DFT results

Mg2CdZn2Se5 (space group No. 160), (0001) plane strained biaxially by +1.5% / DFT (PBEsol) / E_strained − E_unstrained: 3.305 meV atom⁻¹ / mean in-plane stress σ∥ (positive = tensile): 1.395 GPa
MgAs2O6 (space group No. 162), uniaxial strain ∥ [11-20]: -1.6% / DFT (LDA) / E_strained − E_unstrained: 2.310 meV atom⁻¹ / axial stress under uniaxial loading (tensile positive): -4.572 GPa
Cs3Ag2Cl2Br3 (space group I4/mmm), -1% uniaxial strain along [110] / CHGNet 0.3.0 (machine-learned potential) / E_strained − E_unstrained: 0.256 meV atom⁻¹ / axial stress under uniaxial loading (tensile positive): -0.208 GPa
2H-SiC (space group No. 186), uniaxial strain ∥ [1-100]: -1.2% / SCAN+rVV10 / E_strained − E_unstrained: 2.420 meV atom⁻¹ / axial stress under uniaxial loading (tensile positive): -6.226 GPa